We ran PBEsol on Fe7Sn4 [P-6m2] and found that its density of electronic states g(E) within roughly 0.4 eV on either side of the Fermi level is 0.924 states/eV per atom, its spin polarisation of the electronic states near the Fermi level is -50.15 % and its maximum site-projected spin moment is 2.511 μ_B.
We ran r2SCAN+rVV10+SOC on MgCdPb2O4 [I4mm] (+1.6% biaxial strain in the (001) plane) and found that its CBM effective mass is 0.38 m0.
When PAsO4 [Pnma] (-2.4% biaxial strain in the (001) plane) is calculated with MACE-MPA-0+D3(BJ) (machine-learned potential), the lowest optical-branch frequency at the BZ center (negative for an imaginary mode) is -50.18 cm-1.
When SiSn [F-43m] is calculated with MACE-MPA-0 (machine-learned potential), the relative total energy (P-3m1 phase taken as zero) is -6.32 meV/atom.